formula & symmetry & theory & atomic volume [Å3/atom] \\
\hline
YTlGeCl$_6$ & P312, #149 & DFT (LDA) & 28.0 \\